Calculated properties

With RPBE, we obtain for oxygen solute at the Σ7 CSL symmetric tilt boundary (321)[-111] in fcc iridium (areal solute density 1/0.83 nm⁻²) (remark: the same calculation in r2SCAN missed its lab check) a min E_seg vs. substitutional solute in bulk Ir (E_seg < 0: segregation favored) of -1.14 eV. With GGA-PBEsol, we obtain for chlorine segregated at the Ir(111)∥TiN(001) coincidence interface (interfacial solute density of one atom per 1.02 nm², 16:11 surface cells in coincidence at 4.3°, TiN side strained by 3.6% and 0.3%) (remark: not checked against measurements; an idealized interface, with no sites tried inside the TiN) a min E_seg vs. substitutional solute in bulk Ir (E_seg < 0: segregation favored) of -2.25 eV.